Computed values

We ran HSE06 on Co at the Pd position in ErPdSb in #216 (1 of 8 replaced) and found that its DOS within ~0.4 eV of E_F is 0.129 states/eV per atom, its spin polarization ratio near the Fermi energy is -75.86 %, its total magnetization of the cell is 24.95 μ_B and its largest single-site spin moment (m_max) is 3.009 μ_B.
We ran r2SCAN on GdLuTi4Ir4 in #65 and found that its DOS within ~0.4 eV of E_F is 0.797 states/eV per atom, its spin polarization ratio near the Fermi energy is 2.49 %, its polycrystalline shear modulus in the Voigt-Reuss-Hill approximation is 35.98 GPa, its VRH Young's modulus is 100.3 GPa, its largest normal-mode wavenumber at the simulation cell's Brillouin-zone center is 349.2 cm-1 and its largest single-site spin moment (m_max) is 7.320 μ_B.
When In2HgTe2 in #2 is calculated with SG4, the DOS within ~0.4 eV of E_F is 0.363 states/eV per atom.
When CoNi3Al2 in #99 is calculated with PBEsol, the DOS within ~0.4 eV of E_F is 1.061 states/eV per atom, the spin polarization ratio near the Fermi energy is -22.17 % and the largest single-site spin moment (m_max) is 0.615 μ_B.
When P at the As position in La2Pt3As in #69 (1 of 6 replaced) is calculated with r2SCAN+D3(BJ)-ATM, the DOS within ~0.4 eV of E_F is 0.432 states/eV per atom.
We ran PBEsol on Zn at the In position in La6In2C in #225 (1 of 8 replaced) and found that its DOS within ~0.4 eV of E_F is 1.024 states/eV per atom.
When LaZnAl2Si in #107 is calculated with r2SCAN, the DOS within ~0.4 eV of E_F is 0.426 states/eV per atom.
We ran SOGGA11 on Zr at the Hf position (site 1 of 2) in Hf4MoC5 in #166 (1 of 16 replaced) (remark: doubtful: the cells may differ in a second way, such as a distortion that only some of them made, so their differences needn't come from the stated change) and found that its DOS within ~0.4 eV of E_F is 0.214 states/eV per atom.
When La5Ag2Sb in #140 is calculated with vdW-DF2, the DOS within ~0.4 eV of E_F is 1.410 states/eV per atom.
When Ge at the Si position (8-fold site) in Ru5Si3 in #55 (1 of 12 replaced) is calculated with PBEsol, the DOS within ~0.4 eV of E_F is 0.789 states/eV per atom.
We ran HISS on neutral Cu on the Pd site in MgPd2Cu in #123 (periodic cell with 32 atoms) and found that its DOS within ~0.4 eV of E_F is 0.190 states/eV per atom.
We ran HSE06 on Hf5Nb3CN7 in #6 and found that its DOS within ~0.4 eV of E_F is 0.319 states/eV per atom.
When Pb2CGe in R3m is calculated with PBEsol, the DOS within ~0.4 eV of E_F is 0.278 states/eV per atom.
When Si2CGe in #26 is calculated with r2SCAN+SOC, the DOS within ~0.4 eV of E_F is 0.067 states/eV per atom.
We ran r2SCAN on Pb at the W position in W2B in #140 (doped with 25% lead) and found that its DOS within ~0.4 eV of E_F is 0.439 states/eV per atom.
We ran r2SCAN on a neutral Rh-on-Ni antisite in RhPtNi2Ge2 in P4mm (24-atom cell) and found that its DOS within ~0.4 eV of E_F is 0.511 states/eV per atom.